Simulation summary

compound & space group & theory & volume [Å³ per atom] \\
\hline
HfZrZnN & C2/m & DFT-LDA & 14.9 \\